DFT results

Calculations on the (11-20) facet of CrMoCN (P3m1) (4.2 Å film) with PBE (remark: doubtful) yield a work function φ of 4.34 eV.
With PBEsol, we obtain for the (11-20) facet of GeSiCSn (P3m1) (5.6 Å film) a work function φ of 4.94 eV.
Calculations on a (010) film of TiSi (about 8 Å thick, with Ta for the outermost Ti) with AM05 yield a work function φ of 3.59 eV.
With RPBE, we obtain for the (010) surface of CoCuGaAs (Pmn21) (11.5 Å film) a work function φ of 4.33 eV.
Calculations on the (100) facet of NbWO4 (Cmmm) (3.5 Å film) with PBEsol yield a work function φ of 5.99 eV.
With LDA, we obtain for a (11-20) slab of HgIn (about 7 Å thick) a work function φ of 4.42 eV.
Calculations on a (110) slab of Cu (about 9 Å thick, with Au for the outermost Cu) with LDA yield a work function φ of 5.19 eV.
With r2SCAN, we obtain for the (11-20) facet of WAlN2 (P3m1) (4.5 Å film) a work function φ of 3.28 eV.